O-site-doped ZnO (P63mc, [S]/([S]+[O]) = 6.25%, N_S = 2.6×10²¹ cm⁻³), periodic array of neutral dopants, at the undoped r2SCAN lattice, no spin-orbit coupling by TASK on r²SCAN geometries (remark: not checked against measurements) → Ω_cell × rms electron–dopant matrix element Mkk′ for k and k′ 0.60 Å⁻¹ apart at 1.05 eV from the band edge 46 eV Å³
germanium-doped P6₃mc ZnO with 2.08% substitution on the zinc sublattice (8.8×10²⁰ dopant atoms/cm³), periodic array of neutral dopants, at the undoped r2SCAN lattice, no spin-orbit coupling by HSE06 on r²SCAN geometries (remark: not checked against measurements) → Ω_cell × rms electron–dopant matrix element Mkk′ for k and k′ 0.60 Å⁻¹ apart at 1.05 eV from the band edge 140 eV Å³
Ce-doped β-Ga2O3 (C2/m, 2.5% of Ga sites substituted, 9.5×10²⁰ cm⁻³), periodic array of neutral dopants, site beside 6 O, at the undoped r2SCAN lattice, no spin-orbit coupling by TASK on r²SCAN geometries (remark: not checked against measurements; dopant states pin the Fermi level, so the carrier count is an estimate) → Ω_cell × rms electron–dopant matrix element Mkk′ for k and k′ 0.67 Å⁻¹ apart at 1.19 eV from the band edge 31 eV Å³
N-site-doped GaN (P63mc, [O]/([O]+[N]) = 2.78%, N_O = 1.2×10²¹ cm⁻³), periodic array of neutral dopants, at the undoped r2SCAN lattice, no spin-orbit coupling by TASK on r²SCAN geometries (remark: not checked against measurements) → Ω_cell × rms electron–dopant matrix element Mkk′ for k and k′ 0.61 Å⁻¹ apart at 1.21 eV from the band edge 120 eV Å³
aluminum-doped P6₃mc ZnO with 2.08% substitution on the zinc sublattice (8.8×10²⁰ dopant atoms/cm³), periodic array of neutral dopants, at the undoped r2SCAN lattice, no spin-orbit coupling by LAK on r²SCAN geometries (remark: not checked against measurements) → Ω_cell × rms electron–dopant matrix element Mkk′ for k and k′ 0.60 Å⁻¹ apart at 1.05 eV from the band edge 14 eV Å³
P-4m2 Si3Ge with 7.5×10²⁰ Te atoms/cm³ occupying 2.08% of the Si positions, ordered alloy, periodic array of neutral dopants, site beside 2 Si and 2 Ge, at the undoped r2SCAN lattice, site symmetry mm2, no spin-orbit coupling by HSE06 on r²SCAN geometries (remark: not checked against measurements; another form is close in energy, and other methods may prefer it) → Ω_cell × rms electron–dopant matrix element Mkk′ for k and k′ 0.57 Å⁻¹ apart at 0.21 eV from the band edge 31 eV Å³
Sb-doped Si (Fd-3m, 3.12 at.% substitutional Sb, 1.5×10²¹ cm⁻³), periodic array of neutral dopants, at the undoped r2SCAN lattice, no spin-orbit coupling by TASK on r²SCAN geometries (remark: not checked against measurements) → Ω_cell × rms electron–dopant matrix element Mkk′ for k and k′ 1.15 Å⁻¹ apart at 0.13 eV from the band edge 43 eV Å³
InGaZnO4 (R3m) with Zr on 25% of the Zn sites (3.1×10²¹ cm⁻³), crystal with Ga and Zn in separate layers, periodic array of neutral dopants, at the undoped r2SCAN lattice, no spin-orbit coupling by HSE06 on r²SCAN geometries (remark: not checked against measurements) → Ω_cell × rms electron–dopant matrix element Mkk′ for k and k′ 1.12 Å⁻¹ apart at 2.69 eV from the band edge 31 eV Å³
InGaZnO4 (R3m) containing 1.4×10²¹ cm⁻³ of Se_O defects (2.78% of O sites), crystal with Ga and Zn in separate layers, periodic array of neutral dopants, site beside 1 Ga and 3 Zn, at the undoped r2SCAN lattice, site symmetry m, no spin-orbit coupling by LAK on r²SCAN geometries (remark: not checked against measurements; another form is close in energy, and other methods may prefer it) → Ω_cell × rms electron–dopant matrix element Mkk′ for k and k′ 0.73 Å⁻¹ apart at 1.51 eV from the band edge 19 eV Å³
F-43m InAs host with silicon incorporated at 3.12% of the indium lattice positions (5.6×10²⁰ cm⁻³), periodic array of neutral dopants, at the undoped r2SCAN+rVV10 lattice, no spin-orbit coupling by HSE06 on r²SCAN geometries (remark: not checked against measurements) → Ω_cell × rms electron–dopant matrix element Mkk′ for k and k′ 0.90 Å⁻¹ apart at 1.27 eV from the band edge 200 eV Å³
Zn-site-doped ZnO (P63mc, [Cd]/([Cd]+[Zn]) = 2.78%, N_Cd = 1.2×10²¹ cm⁻³), periodic array of neutral dopants, at the undoped r2SCAN lattice, no spin-orbit coupling by TASK on r²SCAN geometries (remark: not checked against measurements) → Ω_cell × rms electron–dopant matrix element Mkk′ for k and k′ 0.60 Å⁻¹ apart at 1.05 eV from the band edge 51 eV Å³
GaN (P63mc) with Se on 2.78% of the N sites (1.2×10²¹ cm⁻³), periodic array of neutral dopants, at the undoped r2SCAN lattice, no spin-orbit coupling by TASK on r²SCAN geometries (remark: not checked against measurements) → Ω_cell × rms electron–dopant matrix element Mkk′ for k and k′ 0.61 Å⁻¹ apart at 1.21 eV from the band edge 68 eV Å³